{"formula": "AuAg", "sg": "R-3m", "xc": "DFT-PBE", "density of states within about 0.4 eV of the Fermi level [states/eV per atom]": 0.314}
{"formula": "WMo2ReS8", "sg": "P3m1, #156", "case": "-2% biaxial strain in the (0001) plane", "xc": "optB88-vdW", "density of states within about 0.4 eV of the Fermi level [states/eV per atom]": 0.232, "largest spin moment on one atom [μB]": 0.000}
{"formula": "FeNi2O4", "sg": "Fd-3m", "case": "-2.25% biaxial strain in the (001) plane", "xc": "revPBE", "remark": "doubtful", "density of states within about 0.4 eV of the Fermi level [states/eV per atom]": 0.739}
{"formula": "fcc cobalt metal", "xc": "LAK", "remark": "doubtful", "density of states within about 0.4 eV of the Fermi level [states/eV per atom]": 1.895}
{"formula": "NbMo2WSe8", "sg": "Pmm2", "xc": "rVV10", "density of states within about 0.4 eV of the Fermi level [states/eV per atom]": 0.367}
{"formula": "beta-pyrochlore CsOs2O6", "case": "+3% biaxial strain in the (001) plane, other dimensions held", "xc": "DFT-r2SCAN", "density of states within about 0.4 eV of the Fermi level [states/eV per atom]": 0.656, "energy relative to the unstrained cell [meV/atom]": 25.52, "mean in-plane stress, positive in tension [GPa]": 9.038}
{"formula": "VNbC2", "sg": "P-6, #174", "case": "on the lattice of TaNbC2", "xc": "r²SCAN+rVV10", "density of states within about 0.4 eV of the Fermi level [states/eV per atom]": 0.597}
{"formula": "hexagonal Laves phase ScFe2", "case": "spins ferromagnetic", "xc": "AM05", "density of states within about 0.4 eV of the Fermi level [states/eV per atom]": 0.935, "spin polarisation near the Fermi level [%]": 5.29, "largest spin moment on one atom [μB]": 1.526}
{"formula": "Ba3Nb2SnO9", "sg": "P4/mmm, #123", "case": "at 4 GPa", "xc": "DFT-r2SCAN", "density of states within about 0.4 eV of the Fermi level [states/eV per atom]": 0.174}
{"formula": "simple cubic elemental tin", "case": "started as R-3m", "xc": "DFT (LDA)", "density of states within about 0.4 eV of the Fermi level [states/eV per atom]": 0.537}
{"formula": "TaSiC2", "sg": "Pm, #6", "case": "+1% biaxial strain in the (001) plane", "xc": "DFT (LDA)", "density of states within about 0.4 eV of the Fermi level [states/eV per atom]": 0.284, "energy relative to the unstrained cell [meV/atom]": 2.589, "mean in-plane stress, positive in tension [GPa]": 3.975}
{"formula": "FeNbS4", "sg": "Cmmm, #65", "xc": "DFT-PBE", "density of states within about 0.4 eV of the Fermi level [states/eV per atom]": 0.681, "largest spin moment on one atom [μB]": 1.206}
{"formula": "ordered W0.5Mo0.5Al5", "sg": "P312, #149", "case": "+3.38% shear strain between [11-20] and [1-100]", "xc": "DFT-PBEsol", "density of states within about 0.4 eV of the Fermi level [states/eV per atom]": 0.189, "energy relative to the unstrained cell [meV/atom]": 5.358, "shear stress [GPa]": 3.310}
{"formula": "ZrMnSn2", "sg": "Pmm2, #25", "case": "spins alternating (001) planes", "xc": "DFT-PBEsol", "density of states within about 0.4 eV of the Fermi level [states/eV per atom]": 0.838, "largest spin moment on one atom [μB]": 3.154, "energy relative to the ferromagnetic start [meV per Mn atom]": 58.83}
{"formula": "Ta3TiSi8", "sg": "C222, #21", "case": "+2.4% uniaxial strain along [010]", "xc": "DFT (LDA)", "density of states within about 0.4 eV of the Fermi level [states/eV per atom]": 0.317}
{"formula": "LiNi2S4", "sg": "Fd-3m, #227", "xc": "DFT (LDA)", "remark": "doubtful", "density of states within about 0.4 eV of the Fermi level [states/eV per atom]": 0.465}